Simulation summary

## RbK3Pa2Se6 in C2/m
r²SCAN+rVV10 shifted to the HSE06 gap results
refractive index at 589 nm (at 17° from c): 2.12
refractive index at 589 nm (nearly perpendicular to the ac plane): 2.28
refractive index at 589 nm (at 31° from a): 2.31

## VOF3 in Cm
r²SCAN+rVV10 results
mean Bader basin volume (V): 6.4 Å³
mean Bader basin volume (O): 14.0 Å³
mean Bader basin volume (F): 13.3 Å³

## AlNb<sub>4</sub>Te<sub>4</sub>Se<sub>4</sub> in #216
r²SCAN+rVV10 results
bulk over shear modulus: 2.61
longitudinal sound speed: 3.86 km/s
transverse sound speed: 1.94 km/s
mean sound speed: 2.18 km/s
Debye temperature: 220 K
minimum lattice thermal conductivity: 0.50 W/(m K)

## C<sub>26</sub>H<sub>34</sub>N<sub>8</sub>NiO<sub>6</sub>S<sub>2</sub> in #2
r²SCAN+rVV10 results
nearest neighbours (N–H): 1.06 Å
nearest neighbours (H–C): 1.08 Å
nearest neighbours (N–C): 1.18 Å
nearest neighbours (N–O): 1.24 Å
nearest neighbours (C–O): 1.29 Å
nearest neighbours (C–C): 1.37 Å

## SrPu(BO<sub>3</sub>)<sub>2</sub> in #148
r²SCAN+U results
energy of formation: -3.14 eV/atom

## BaSr<sub>2</sub>ZnO<sub>4</sub> in #63
r2SCAN results
quadrupole coupling size (Sr): 10.8 MHz
highest NQR line (Sr): 1.80 MHz
field gradient Vzz (Zn): -3.71 ×10²¹ V/m²
field gradient's asymmetry (Zn): 0.35
quadrupole coupling size (Zn): 10.9 MHz
highest NQR line (Zn): 3.21 MHz

## TiFeCoGe in #216
r2SCAN results
states at the Fermi level: 0.27 per eV per atom

## MgNi2O4 in I41/a
r²SCAN+U results
elastic constant (C11): 273 GPa
elastic constant (C12): 94.8 GPa
elastic constant (C13): 158 GPa
elastic constant (C33): 234 GPa
elastic constant (C44): 101 GPa
elastic constant (C66): 38.5 GPa